Compound & Space group & System & experiment & Theory & Remark & Result \\
\hline
SnGeSi14 & P-4m2 & neutral Si vacancy (site 1 of 4), 32-atom cell & - & r2SCAN & doubtful: the moment doesn't fit the electron count, so bands are partly filled on this k-mesh & calculated electronic gap between occupied and empty levels 0.000 eV \\
orthorhombic Ga1 In1 S1 Te1 & Pmn21, #31 & - & - & PBEsol & - & polycrystalline transverse sound velocity 1.953 km/s; Debye temperature from elastic constants 219.7 K \\
In2GaAl2P5 & Cm & (010) surface, 4.0 Å film & - & PBEsol & - & calculated band gap 2.01 eV \\
rhombohedral Ba1 C1 Cl1 Hf1 & R3m, #160 & V_C^0 center, supercell size: 28 atoms, reference: pure elements & - & PBE & - & ΔEf 2.67 eV \\
orthorhombic Te2 W1 & Pmn21, #31 & isolated sheet, 2-layer & - & r²SCAN+D3(BJ) & - & cleavage energy 0.43 J/m2 \\
monoclinic Ge1 O4 Si1 & C2, #5 & - & - & RPBE & - & calculated band gap 4.73 eV \\
rhombohedral As1 F1 Mo1 & R3m, #160 & isolated sheet, 1-layer-thick film & - & PBE+D3(BJ) & - & cleavage energy 0.44 J/m2 \\
NbC & F-43m & (110) surface, 13.7 Å film & NbC (Fm-3m): work function 3.8 eV & revPBE & - & work function φ 3.76 eV \\
NaCuO2 & C2/m & F substituting for O, 16.7% F & - & revTPSS & - & calculated widest gap in the density of states around EF 1.559 eV; calculated electronic gap between occupied and empty levels 0.041 eV \\
Mo4S3Se3Te2 & P3m1 & neutral Se-on-S antisite (site 1 of 3), 36-atom cell, from the pure elements & - & PBE+D3(BJ) & - & ΔEf 0.39 eV \\
ZnCd2Se2Te & P3m1 & neutral Zn-on-Te antisite, 24-atom cell, from the pure elements & - & r2SCAN & doubtful & ΔEf 3.68 eV \\
orthorhombic Ni1 Si2 Ta1 & Pmn21, #31 & (100) slab, 6.1 Å thick film & - & r2SCAN & - & calculated band gap 0.00 eV \\